DFT results

[DFT-PBEsol] perovskite KTaO3, ε_[110] = +3%, uniaxial: uniaxial stress, positive in tension = 8.315 GPa
[DFT-PBE] Ba4GaTaO8 in C2/m, +3.6% uniaxial strain along [100], other dimensions held: uniaxial stress, positive in tension = 4.504 GPa
[PBE+D3(BJ)] SbGaSe2Te in No. 6, +4.5% axial strain along [100] at fixed cross-section: uniaxial stress, positive in tension = 0.987 GPa
[DFT-PBEsol] V2Co3Cu3 in No. 12, ε_[001] = -1.5%, uniaxial (remark: doubtful): uniaxial stress, positive in tension = -2.219 GPa
[GFN1-xTB (tight binding)] ordered In0.5Ga1.5O3 in No. 146, ε_[0001] = +0.75%, uniaxial: uniaxial stress, positive in tension = 1.100 GPa
[PBE+D3(BJ)] BiSbTe3 in No. 10, ε_[010] = +1%, uniaxial: uniaxial stress, positive in tension = 0.523 GPa
[DFT-PBE] Pt3Cu in No. 47, ε_[001] = +1.2%, uniaxial (remark: doubtful): uniaxial stress, positive in tension = 1.996 GPa
[DFT-PBEsol] Zr6FeTe2 in No. 189, ε_[1-100] = +1.5%, uniaxial (remark: doubtful): uniaxial stress, positive in tension = 2.256 GPa
[DFT (LDA)] ScIn2GaO6 in No. 146, -2.4% axial strain along [11-20] at fixed cross-section: uniaxial stress, positive in tension = -8.192 GPa
[r2SCAN+D4] In2Ga2Sb3P in No. 160, +4.5% axial strain along [11-20] at fixed cross-section: uniaxial stress, positive in tension = 3.752 GPa
[DFT-PBEsol] LuF3 in No. 165, +3.6% axial strain along [0001] at fixed cross-section: uniaxial stress, positive in tension = 8.298 GPa
[rev-vdW-DF2] TiSn3S7Se in No. 156, -4.5% axial strain along [11-20] at fixed cross-section: uniaxial stress, positive in tension = -6.182 GPa
[DFT-PBEsol] Mn3NiN in No. 123, ε_[110] = -0.5%, uniaxial (remark: doubtful): uniaxial stress, positive in tension = -1.704 GPa
[DFT-PBE] BaLaGaO4 in No. 107, ε_[001] = +1.5%, uniaxial (remark: doubtful): uniaxial stress, positive in tension = -0.058 GPa
[DFT-PBEsol] epsilon-CoSi, ε_[110] = -1.5%, uniaxial (remark: doubtful): uniaxial stress, positive in tension = -5.011 GPa
[DFT-PBE] sulvanite-type Cu3TaSe4 in No. 215, ε_[111] = -0.5%, uniaxial (remark: doubtful): uniaxial stress, positive in tension = -0.178 GPa